formula, space group, case, method, remark, result
CoAu3Sn4, P-3m1, -, PBEsol, -, single-crystal elastic constant C33 170.2 GPa; single-crystal elastic constant C44 45.88 GPa; ν_VRH 0.357; polycrystalline longitudinal sound velocity 3.618 km s⁻¹; S-wave velocity of the polycrystalline material 1.707 km s⁻¹; Debye temperature from elastic constants 208.5 K
V2MoCrN4, "P-6m2, hexagonal", -, PBEsol, -, single-crystal elastic constant C33 846.8 GPa; single-crystal elastic constant C44 255.5 GPa; ν_VRH 0.218; polycrystalline longitudinal sound velocity 9.762 km s⁻¹; S-wave velocity of the polycrystalline material 5.861 km s⁻¹; Debye temperature from elastic constants 940.5 K
MgCd2HgSe4, "P3m1, trigonal", -, PBEsol, -, single-crystal elastic constant C33 78.33 GPa; single-crystal elastic constant C44 12.25 GPa; ν_VRH 0.370; polycrystalline longitudinal sound velocity 3.499 km s⁻¹; S-wave velocity of the polycrystalline material 1.589 km s⁻¹; Debye temperature from elastic constants 175.8 K
Cu7Pb, I4/mmm, -, r2SCAN, -, single-crystal elastic constant C33 133.0 GPa; single-crystal elastic constant C44 49.56 GPa; ν_VRH 0.397; polycrystalline longitudinal sound velocity 3.998 km s⁻¹; S-wave velocity of the polycrystalline material 1.652 km s⁻¹; Debye temperature from elastic constants 235.3 K
Ba2TaGeO6, "P4/mmm, tetragonal", on the lattice of Ba2TaSnO6, PBEsol, -, single-crystal elastic constant C33 143.0 GPa; single-crystal elastic constant C44 76.19 GPa; ν_VRH 0.212; polycrystalline longitudinal sound velocity 5.304 km s⁻¹; S-wave velocity of the polycrystalline material 3.207 km s⁻¹; Debye temperature from elastic constants 434.1 K
La3Se4, "R-3m, rhombohedral", -, rVV10, -, single-crystal elastic constant C33 41.69 GPa; single-crystal elastic constant C44 7.18 GPa; ν_VRH 0.336
TlVF6, R-3, on the lattice of TlCrF6, r2SCAN, doubtful, single-crystal elastic constant C33 80.49 GPa; single-crystal elastic constant C44 13.20 GPa; ν_VRH 0.351; polycrystalline longitudinal sound velocity 3.664 km s⁻¹; S-wave velocity of the polycrystalline material 1.754 km s⁻¹; Debye temperature from elastic constants 247.5 K
MgTe, I4/m, -, PBEsol, -, single-crystal elastic constant C33 88.35 GPa; single-crystal elastic constant C44 6.52 GPa; ν_VRH 0.379; polycrystalline longitudinal sound velocity 3.273 km s⁻¹; S-wave velocity of the polycrystalline material 1.443 km s⁻¹; Debye temperature from elastic constants 154.5 K